Calculations on Ge<sub>2</sub>Si (P3m1) (+1% uniaxial deformation along [11-20]) with RPBE yield a calculated E<sub>gap</sub> of 0.2 eV.
Calculations on CuRb<sub>3</sub>O<sub>2</sub> (R-3c) with SevenNet-0 (machine-learned potential) yield a formation energy from the elements of -1.0 eV/atom.
With rev-vdW-DF2, we obtain for ordered Sn<sub>0.875</sub>Ge<sub>0.125</sub>O (Cm) a length of lattice vector a of 5.089 angstrom, a lattice parameter b of 4.612 angstrom, a c-axis length of 23.96 angstrom, a theoretical density of 6.092 g/cm3, a mean nearest-neighbour distance of 2.122 angstrom and a β (conventional cell) of 90.76 °.
With PBEsol, we obtain for Sn<sub>2</sub>KRbO<sub>3</sub> (R-3m) ((0001)-plane biaxial strain: +0.5%) a total energy per atom referenced to zero strain of 0.230 meV atom⁻¹ and an average in-plane stress (tensile positive) of 0.521 GPa.
With PBEsol, we obtain for Ni<sub>3</sub>CoGeSi<sub>3</sub> (Pm) a length of lattice vector a of 5.197 angstrom, a lattice parameter b of 3.258 angstrom, a c-axis length of 5.688 angstrom, a theoretical density of 6.757 g/cm3, a mean nearest-neighbour distance of 2.273 angstrom and a β (conventional cell) of 90.11 °.
Calculations on GaSiTaO6 (P42nm) (at 7.5 GPa) with PET-OMAD-S (machine-learned potential) yield a volume of 10 A^3/atom.
Calculations on NbScO<sub>4</sub> (P2<sub>1</sub>/c) with PBE yield a volume of 11 A^3/atom.
With PET-OMat-S (machine-learned potential), we obtain for Cu<sub>3</sub>Ge (Pm-3m) a longitudinal sound speed in the polycrystalline material of 4.208 km s⁻¹, a v<sub>t</sub> (polycrystal) of 1.815 km s⁻¹ and a Debye temperature from elastic constants of 261.1 K.
Calculations on Na2SiMoO6 (R3) (on the lattice of Na2TiMoO6) with HSE06 yield a calculated lowest direct bandgap of 2.677 eV.
With PET-OMAD-S (machine-learned potential), we obtain for BaSrCd10 (P6/mmm) an isotropic shear modulus μ (Hill approximation) of 23.77 GPa, a VRH Young's modulus of 60.99 GPa, an elastic stiffness constant C<sub>11</sub> of 72.37 GPa, an elastic stiffness constant C<sub>12</sub> of 28.37 GPa, an elastic stiffness constant C<sub>13</sub> of 32.80 GPa and an elastic stiffness constant C<sub>33</sub> of 93.16 GPa.
Measurements on unstrained ZnAg2GeS4 (tetragonal, I-42m) find a band gap of 2.5 eV. Calculations on ZnAg<sub>2</sub>GeS<sub>4</sub> (I-4) ((001)-plane biaxial strain: +0.75%) with HSE06@PBE yield a calculated lowest direct bandgap of 2.066 eV.
Calculations on TiBiFe2O6 (R3) (at 6 GPa) with PET-OMat-S (machine-learned potential) (remark: not the ground state) yield a volume of 12 A^3/atom.